trigonal Ga₂InAlP₄ (gallium indium aluminum phosphide) (P3m1), P3m1-ordered, unlike-pair fraction 20% | DFT (PBEsol) | E − E(P3m1 order, 40% unlike pairs) -1.563 meV per atom
trigonal In₂GaAlN₄ (indium gallium aluminum nitride) (P3m1), P3m1-ordered, unlike-pair fraction 20% | MACE-MPA-0+D3(BJ) (machine-learned potential) | E − E(P3m1 order, 40% unlike pairs) 8.569 meV per atom
trigonal SnSSe (P3m1), P3m1-ordered, unlike-pair fraction 10% | rev-vdW-DF2 | E − E(P3m1 order, 40% unlike pairs) -1.525 meV per atom